Computed values

HfSnO4 (I-4m2), -0.8% biaxial strain in the (110) plane by vdW-DF3-opt2 => strain energy 1.005 meV atom⁻¹, average in-plane normal stress (+ tensile, − compressive) -1.369 GPa
BrCs2IK2O (#107) by MACE-MPA-0 (machine-learned potential) (remark: without LO-TO splitting) => maximum zone-center phonon frequency (no LO-TO splitting) 243 cm-1
AlCNbZr (#164) by r2SCAN => phonon-limited basal-plane resistivity at 300 K 33.17 uOhm cm, phonon contribution to the c-axis resistivity at 300 K 59.05 uOhm cm, electronic mean free path at T = 300 K 7.311 nm
CGeSc2 (#160) by PBEsol => E_f -0.67 eV atom⁻¹
CdHgSeTe (#8) by r2SCAN => minimum optical phonon frequency ω_min at the Γ point (imaginary modes negative) 18.64 cm-1
HfTaSeTe3 (P1) by r2SCAN+D3(BJ) => theoretical density 8.261 g/cc, average nearest-neighbor distance 2.716 angstrom, average distance from Ta to its 6 nearest neighbors 2.746 angstrom
CaSb4Sr (#2), under biaxial strain of -0.5% in the (001) plane by HISS => strain energy 0.441 meV atom⁻¹, average in-plane normal stress (+ tensile, − compressive) -0.423 GPa
Ag3Pt (#221), under biaxial strain of +1% in the (111) plane by EAM (force field) => mean atomic volume 16.1 Å³ per atom
RhS2Te (#12) by r2SCAN (remark: without LO-TO splitting) => maximum zone-center phonon frequency (no LO-TO splitting) 360 cm-1
Cd8S6SeTe (#160) by PET-OMat-S (machine-learned potential) => minimum optical phonon frequency ω_min at the Γ point (imaginary modes negative) 18.07 cm-1, mean phonon thermal conductivity κph at a temperature of 300 K 4.180 W/(m K), in-plane (⊥ c) lattice thermal conductivity at 300 K 4.581 W/(m K), lattice contribution to the c-axis thermal conductivity at 300 K 3.377 W/(m K), mean phonon thermal conductivity κph at 300 K, excluding phonon-isotope scattering 4.277 W/(m K)
Hg2PbS4Zn (#121) by PBEsol => theoretical bandgap 0.68 eV
LiMgRhH6 (F-43m) by mBEEF => theoretical bandgap 3.48 eV
FMgO2Sb (#11), uniaxially strained by -1% along [001] by r2SCAN+rVV10 => length of lattice vector a 4.705 angstrom, b-axis length 3.905 angstrom, unit-cell edge length c 7.117 angstrom, theoretical density 5.007 g/cc, average nearest-neighbor distance 1.960 angstrom, minimum distance from Mg to its nearest neighbors 1.881 angstrom
Pb3STe3Zn (#38) by PBEsol (remark: without LO-TO splitting) => maximum zone-center phonon frequency (no LO-TO splitting) 218 cm-1
Rh5Sn (#65) by HSE12 => minimum optical phonon frequency ω_min at the Γ point (imaginary modes negative) 125.5 cm-1
Cu2PbSb2Sr (#164) by PBEsol (remark: without LO-TO splitting) => maximum zone-center phonon frequency (no LO-TO splitting) 190 cm-1
Cu2GeSe3TeZn (#8) by HSE06 => theoretical bandgap 0.71 eV
Sr2PbO4-type Cd2O4Sn, [001]–[010] shear strain: +2.4% by HSE06 => minimum optical phonon frequency ω_min at the Γ point (imaginary modes negative) 76.54 cm-1
S7SeSn4 (#8) by HSE06+D3(BJ) => E_f -0.60 eV atom⁻¹
CHf2N (#58) by HSEsol => theoretical bandgap 0.00 eV
AlGaIn3N8Sc3 (#10) by PBEsol => static k value 60.1
Fe3PbSn2 (#191) by MACE-MPA-0 (machine-learned potential) (remark: not the ground state; without LO-TO splitting) => maximum zone-center phonon frequency (no LO-TO splitting) 205 cm-1
AuCuNNi2 (#123) by PET-OMat-S (machine-learned potential) => Voigt–Reuss–Hill shear modulus 62.92 GPa, polycrystalline Young's modulus (Hill) 169.5 GPa, elastic stiffness coefficient c11 302.8 GPa, elastic stiffness coefficient c12 156.7 GPa, elastic stiffness coefficient c13 125.6 GPa, elastic stiffness coefficient c33 253.8 GPa
LaO2 (#139) by r2SCAN => electronic density of states near the Fermi level (within about 0.2 eV) 0.397 states/eV per atom, average Fermi velocity 5.413 10⁵ m/s, free-carrier plasma energy averaged over all directions 5.015 eV, ab-plane unscreened plasma frequency 1.244 eV, c-axis Drude plasma frequency 8.507 eV, direction-averaged ρλ 11.68 10⁻¹⁶ Ω m²